How well do first-principles methods describe bobierrite (Mg3(PO4)2·8H2O)?

Density. Calculations give 2.22 g/cm³ with r²SCAN+rVV10. Experiment gives 2.195 g/cm³ (bobierrite), 2.17 g/cm³ (bobierrite, calculated from X-ray cell), 2.19 g/cm³ (bobierrite) and 2.133 g/cm³ (bobierrite, calculated from X-ray cell).